1. BrIrSe in P6_3mc, no. 186: r2SCAN+rVV10 magnetic moment per atom 0.00 μB per atom
2. O4Pb2Th in I4/mmm, no. 139: r2SCAN magnetic moment per atom 0.00 μB per atom
3. Rb4Ti4Si3O16 in P-43m: r2SCAN magnetic moment per atom 0.00 μB per atom
4. AgF4Ni in P-1, no. 2: PBE magnetic moment per atom 0.09 μB per atom
5. AuGdLa in Amm2, no. 38: r2SCAN magnetic moment per atom 0.00 μB per atom
6. wurtzite-stannite copper zinc silicon selenide: r2SCAN magnetic moment per atom 0.00 μB per atom
7. Bi2Ga2Na2O7 in P-3, no. 147: r2SCAN magnetic moment per atom 0.00 μB per atom
8. Ta7CoGe2 in Cmc21: PBE magnetic moment per atom 0.00 μB per atom
9. Ag2Li4S9Sb4 in C2/m, no. 12: r2SCAN magnetic moment per atom 0.00 μB per atom
10. Cs2Hf6O13 in C2/m, no. 12: r2SCANh magnetic moment per atom 0.00 μB per atom
11. F5Mn4O3 in Imm2, no. 44: r2SCAN magnetic moment per atom 0.00 μB per atom
12. Au3Cs7Sn4 in P-43m, no. 215: PBE magnetic moment per atom 0.00 μB per atom
13. C2TaW in R-3m, no. 166: r2SCAN magnetic moment per atom 0.00 μB per atom
14. BaO6PaTa in F-43m, no. 216: r2SCAN magnetic moment per atom 0.00 μB per atom
15. chromium(III) arsenate in P2_1/c, no. 14: r2SCAN+U+rVV10 magnetic moment per atom 0.00 μB per atom
16. Mn2Cr4Te7S in R3m: r2SCAN magnetic moment per atom 1.57 μB per atom
17. CsZn2(BO3)F2 in P321: r2SCAN+rVV10 magnetic moment per atom 0.00 μB per atom
18. zinc phosphorus trisulfide in R-3, no. 148: r2SCANh magnetic moment per atom 0.00 μB per atom
19. Cr3Li2O8Os in R-3m, no. 166: r2SCAN magnetic moment per atom 0.00 μB per atom
20. Mg2N5V3 in P-1, no. 2: r2SCAN magnetic moment per atom 0.00 μB per atom
21. B4F13K in P1, no. 1: r2SCAN magnetic moment per atom 0.00 μB per atom
22. Rb2Ba2Bi4O11 in Pmm2: r2SCAN magnetic moment per atom 0.00 μB per atom
23. CuLi2O4 in C2/m, no. 12: PBE magnetic moment per atom 0.14 μB per atom
24. Co3Fe3Pd2 in R-3m, no. 166: r2SCAN magnetic moment per atom 1.94 μB per atom